Calculated properties

| Crystal | Space group | Case | Theory | Remark | Electron affinity [eV] | experiment |
|---|---|---|---|---|---|---|
| Ge4H | - | freestanding sheet, outermost H replaced by Br | DFT (PBEsol) | - | 5.28 | - |
| Sr2CaF6 (11-20) surface | P-3m1 | 7.9 Å thick film | DFT (PBEsol) | - | 0.66 | - |
| rutile-type zirconium oxide (100) surface | - | 12.3 Å thick film | PW91 | - | 3.92 | ZrO2 (phase not stated): electron affinity = 2.5 eV |
| InGaNAs (11-20) surface | P3m1 | 7.4 Å thick film | DFT (PBE) | - | 4.39 | - |
| NiSO | R3m | sheet, 1 layer | HSE06 hybrid DFT | doubtful | 5.05 | - |
| AgCl (silver(I) chloride) | - | slab cut parallel to the (110) plane, ca. 10 Å thick, outermost silver exchanged for copper | vdW-DF-cx | - | 4.89 | - |
| Sc2SeTe2 | R-3m | freestanding sheet, 1-layer | PBE+D2 | - | 4.95 | - |
| HfMoN2O2 (110) surface | C2/m | 11.2 Å thick film | DFT (PBEsol) | - | 4.54 | - |
| WSTe | P6_3mc | freestanding sheet, 2-layer slab | optB88-vdW | doubtful | 3.11 | - |
| SrCl2 (strontium chloride) | - | slab cut parallel to the (010) plane, ca. 13 Å thick, outermost chlorine exchanged for fluorine | DFT (PBE) | - | 1.48 | - |
| Ba2LaNbO6 (010) surface | C2/m | 12.1 Å thick film | DFT (PBEsol) | - | 2.37 | - |
| InGaSe2 | R3m | sheet, 2 layers | DFT (PBEsol) | doubtful | 4.82 | - |
| In3GaTe4 | Pm | sheet, 1 layer | PBE+D3(BJ) | doubtful | 3.98 | - |
| Al2O3 (aluminium oxide) | R-3 | (11-20) slab, 9.6 Å thick film | RPBE | - | 3.38 | Al2O3 (amorphous): electron affinity = 3 eV |
| LaH2F (11-20) surface | P6/mmm | 4.1 Å thick film | DFT (PBEsol) | - | 1.75 | - |
| Zn5S2Se2Te (100) surface | Imm2 | 8.0 Å thick film | DFT (PBEsol) | - | 3.73 | - |
| ordered InP0.5Sb0.5 (11-20) surface | R3m | 8.9 Å thick film | DFT (PBE) | - | 4.01 | - |
| ordered Sn0.5Si0.5O2 (100) surface | P-42_1m | 6.8 Å thick film | DFT (PBE) | - | 5.69 | - |
| GaAlAsSb (11-20) surface | P3m1 | 6.2 Å thick film | DFT-LDA | - | 4.85 | - |
| ordered In0.4Al0.6As (100) surface | Imm2 | 4.1 Å thick film | PBE0@PBE | - | 3.11 | - |
| chalcopyrite copper gallium disulfide (110) surface | - | 3.8 Å thick film | DFT-LDA | - | 3.78 | - |
| ordered SnS1.5Se0.5 | C2/m | freestanding sheet, 2-layer slab | rev-vdW-DF2 | - | 5.50 | - |
| In3Ga2P4As (11-20) surface | R3m | 8.2 Å thick film | DFT (PBE) | - | 3.91 | - |
| LuTlPI | R3m | sheet, 3 layers | optB88-vdW | doubtful | 4.85 | - |